DFT results

crystal & space group & case & theory & remark & result \\
\hline
FeNi6 & Immm & - & MS-PBEl & - & theoretical energy gap 0.00 eV \\
Mg7TiH16 & Fm-3m & neutral Ti-on-Mg antisite (site 2 of 2), 24-atom cell, from the pure elements & LDA & doubtful: it includes the strain energy of another functional's geometry & defect formation energy -3.48 eV \\
Ca3Mg4(101) surface & I4/mmm & 3.7 Å thick layer & WC & - & work function Φ 2.14 eV \\
In5GaP3As3 & Pmm2 & point defect Ge_{P} (site 3 of 3), 1 of 6 replaced & LDA & doubtful: it includes the strain energy of another functional's geometry & substitutional energy 1.21 eV \\
MgY2Te4(010) surface & C2/m & 6.4 Å thick layer & HSE06 & - & γ_surf 0.54 J/m^2 \\
SrAgAl6 & P4/mmm & - & r2SCAN & - & density of states N(E) averaged over approximately EF ± 0.4 eV 0.248 states/eV per atom \\
TiPt(110) surface & P4/mmm & 13.8 Å thick layer & HSE06 & - & density of states N(E) averaged over approximately EF ± 0.2 eV 0.868 states/eV per atom \\
NbMoN2 & Pmma & neutral point defect Va_{N} (next to 4 Mo and 2 Nb), 32 atoms per supercell & r2SCAN & - & mean radial displacement of the defect's first coordination shell (positive outward) 0.027 Å; maximum host-atom displacement 0.046 Å \\
Hf4Zr4CN & C2/m & - & BEEF-vdW & - & density of states N(E) averaged over approximately EF ± 0.4 eV 0.869 states/eV per atom; formation energy referenced to the P-3m1 phases of Hf2Zr2N and Hf2Zr2C -10.18 meV/atom \\
Ru2CoAg(11-20) surface & P3m1 & 6.7 Å thick layer & PBEsol & - & density of states N(E) averaged over approximately EF ± 0.2 eV 1.159 states/eV per atom; spin polarization near the Fermi level -10.33 %; largest atomic spin magnetic moment 1.710 Bohr magnetons \\
HgZnS2(010) surface & Cm & 5.9 Å thick layer & HSE06 & - & theoretical energy gap 2.43 eV \\
EuCrO4(110) surface & I41/amd & 7.7 Å thick layer & r2SCAN & - & γ_surf 0.61 J/m^2 \\